Simulation summary

At the r²SCAN on r²SCAN+rVV10 geometries level, a surface O atom (bonded to 3 Zr, and to Si of the adsorbate; 0.8 Å below the adsorbate-free surface's top heavy atom) beside intact adsorbed SiHCl3 on hydroxyl-covered monoclinic ZrO2(-111) with a bridging OH density of 4.5 × 10¹⁴ cm⁻² (adsorption density 0.75 nm⁻²) (remark: at best metastable, as a reacted form is lower; a bond of the surface opens) shows a net Bader charge of the oxygen atom in the ground state of -1.48 e and a Bader charge of O with the core hole (hole charge included) of -0.91 e.
According to transition-state theory on RPBE//r²SCAN+rVV10, the reaction AsH2C(CH3)3(g) → AsHC(CH3)3* + H* (dissociative adsorption; AsHC(CH3)3 goes to the Ge atom and H to the Sn atom) at neighbouring atoms of two dimers in one row (bare Ge and bare Sn) on clean Ge(001)-2×1 (2.56 nm² cell) (remark: r2SCAN+rVV10 missed its lab check on barriers) has a log10 k (s⁻¹) for barrier crossing from the adsorbed state, 300 °C of 7.1, a log10 k (s⁻¹) for barrier crossing from the adsorbed state, 400 °C of 7.9 and a log10 k (s⁻¹) for barrier crossing from the adsorbed state, 500 °C of 8.5.
According to PBE0-D3(BJ) on r²SCAN+rVV10 geometries, the reaction As-As + HCl → As-Cl + H-As of one molecule with one As-As bond in amorphous As2Se3 (at one 2.53 Å bond picked for a low product, with the attacked As bonded to 2 Se and 1 As, and the leaving As to 1 Se and 2 As at angles of 85° and 95° to the bond) (remark: a learned potential made the glass) has a calculated gamma-point energy gap of the simulation cell before exposure to the molecule of 2.72 eV, a calculated Γ-point band gap of the supercell in the pre-reaction complex of 2.69 eV, a calculated HOMO–LUMO gap of the transition-state cell at Γ of 2.21 eV and a calculated zone-center band gap of the reacted supercell of 2.69 eV.
According to RPBE on rescaled r²SCAN geometries, interstitial O in V2N (space group P-31m) (most stable site, O taken from H2O with release of H2) (remark: not checked against measurements) has a solution energy without ZPE correction of 0.72 eV and a ΔE_sol (with r2SCAN ZPE correction) of 0.52 eV.
According to HSE06 on r²SCAN geometries, an In atom (bonded to 5 O; 2.91 Å from the defect) at an O vacancy holding one H (charge -1; as H on metal; the missing O was bonded to 2 In, 1 Ga and 1 Zn; nearest metals Zn at 2.0 Å, Ga at 2.1 Å, In at 2.3 Å, In at 2.5 Å and In at 3.2 Å) in amorphous phase of In-Ga-Zn-O with 3:1:1 cation stoichiometry (remark: such values missed their lab check, which had only other elements; a learned potential made the glass; it may ionize in a larger cell; metals trap two of the electrons, and in HSE06 such forms are almost never as stable as charge +1) has an indium-115 quadrupolar coupling C_Q of -110 MHz.
According to TASK on r²SCAN geometries, substitutionally Al-doped w-CdSe (P6₃mc), Al_Cd at 1.39% site fraction of the Cd sublattice, 2.4×10²⁰ cm⁻³ (periodic dopant array, charge state q = 0, cell fixed to the undoped r2SCAN+rVV10 lattice, no SOC) (remark: not checked against measurements) has a v_doped/v_undoped (band velocity at the Fermi surface, supercell folding corrected) of 1, a retained spectral weight (unfolded band, Fermi surface) of 99 %, a relative Al weight in the band's Fermi-surface states of 0.5 % and a contribution of the replaced host atom to the band at the Fermi surface before doping of 0.7 %.
At the r²SCAN+rVV10 level, the etch step (*Si)(*SiH)2SiH + H2O(g) + NH3(g) → (*Si)(*SiH)2Si(OH) + H2(g) + NH3(g) (H2O replacing H, with NH3 as the proton's relay) on Si(110), with one H on each top Si atom (1.25 nm² cell) shows a length of the new silicon–oxygen bond in the reaction product of 1.66 angstrom.
According to RPBE on rescaled rev-vdW-DF2 geometries, interstitial F in the subsurface of Si/Ti-terminated TiSi(210) (axes b < c < a, 1.0 F atoms/nm², most stable site 2.15 to 4.3 Å deep) (remark: the same calculation in rev-vdW-DF2 missed its lab check on pure metals) has an E_abs of F (gas ref. HF − 0.5 H2, exothermic negative) of 2.28 eV and a relative energy vs. surface F of 3.57 eV.